DFT results

According to HISS, W on Hf's site next to interstitial H in HfZrO4 [Pc] (net spin 2 μB at charge -1 and 1 μB at charge -2, in a metastable form at charge -1) (remark: such values missed their lab check) has a vertical photoionization energy for electron emission from charge state -2 of 2.49 eV.

At the DD-r2SCAN level, a Nb_Hf-Si_Hf pair in monoclinic hafnium(IV) oxide (net spin 1 μB at charge +2 and 0 μB at charge +1) (remark: the same atoms are lower as another defect; the host also self-traps holes; such values missed their lab check) shows a vertical valence-band-to-defect transition energy, initial charge +2 of 2.44 eV.

At the r²SCAN level, the B_i defect in low quartz (silicon(IV) oxide) (net spin 1 μB at charge 0 and 0 μB at charge -1, in a metastable form at charge -1) (remark: one charge is never the lowest (negative U); a lower electronic state was found; such energies were too low in their lab check) shows a vertical photoionization energy for electron emission from charge state -1 of 3.85 eV and a vertical emission energy for radiative capture of a hole by the defect in charge state -1 of 2.76 eV.

According to DD-r2SCAN, the P_i defect in ZB indium monophosphide (net spin 0 μB at charge +1 and 1 μB at charge 0) (remark: a lower electronic state was found; such values missed their lab check) has a vertical photoionization energy for electron emission from charge state 0 of 1.32 eV and a vertical emission energy for radiative capture of a hole by the defect in charge state 0 of 0.16 eV.

According to DD-r2SCAN, the Mn_Ti defect in rutile titanium(IV) oxide [P4_2/mnm, no. 136] (net spin 4 μB at charge -1 and 5 μB at charge -2) (remark: depends on the cell's size; such values missed their lab check) has a vertical photoionization energy for electron emission from charge state -2 of 2.27 eV.

At the HSE06 level, Ge on Y's site in cubic Y2O3 [Ia-3] (on the Y site with 6 O neighbours at a mean 2.28 Å, net spin 1 μB at charge -2 and 0 μB at charge -3) (remark: such energies were too low in their lab check) shows a vertical photoionization energy for electron emission from charge state -3 of 1.30 eV.

According to HSE06, the Tc_In defect in bixbyite diindium trioxide (on the In site with 6 O neighbours at a mean 2.19 Å, net spin 2 μB at charge +2 and 3 μB at charge +1, in a metastable form at charge +1) (remark: such energies were too low in their lab check) has a vertical photoionization energy for electron emission from charge state +1 of 2.04 eV.

At the HSE06 level, F on O's site next to a vacancy of Ga in β-Ga2O3 [C2/m] (on the Ga site with 4 O neighbours at a mean 1.84 Å and the O site with 3 Ga neighbours at a mean 1.91 Å, net spin 3 μB at charge +1 and 2 μB at charge 0, in a metastable form at charge +1) (remark: the host also self-traps holes; such energies were too low in their lab check) shows a vertical valence-band-to-defect transition energy, initial charge +1 of 1.90 eV.

According to r²SCAN, Ni on Sn's site in rutile SnO2 [P42/mnm] (net spin 0 μB at charge 0 and 1 μB at charge -1, in a metastable form at charge -1) (remark: such energies were too low in their lab check) has a vertical photoionization energy for electron emission from charge state -1 of 1.44 eV and a vertical emission energy for radiative capture of a hole by the defect in charge state -1 of 0.34 eV.

At the HISS level, vanadium at the Si position adjacent to a H interstitial in 4H-carborundum (on the hexagonal site of Si, net spin 2 μB at charge 0 and 1 μB at charge -1, in a metastable form at charge 0) (remark: a lower electronic state was found; such values missed their lab check) shows a vertical photoionization energy for electron emission from charge state -1 of 3.31 eV and a vertical emission energy for radiative capture of a hole by the defect in charge state -1 of 0.37 eV.

According to DD-r2SCAN, a S_N-Sn_Ga pair in α-gallium mononitride (net spin 0 μB at charge +2 and 1 μB at charge +1, in a metastable form at charge +2) (remark: the pair isn't bound at some charges; such values missed their lab check) has a vertical photoionization energy for electron emission from charge state +1 of 1.43 eV and a vertical emission energy for radiative capture of a hole by the defect in charge state +1 of 2.26 eV.

At the r²SCAN level, a La_Al-Vac_O pair in α-aluminum(III) oxide (net spin 1 μB at charge -1 and 0 μB at charge -2) (remark: the spin is unsure; a lower electronic state was found; one charge would lose its carrier to a band; such energies were too low in their lab check) shows a vertical photoionization energy for electron emission from charge state -2 of 1.03 eV and a vertical emission energy for radiative capture of a hole by the defect in charge state -2 of 6.12 eV.